Computed values

Crystal  Space group  Method  Average volume per atom [A^3/atom]
ZnSeO4  F-43m  r²SCAN  23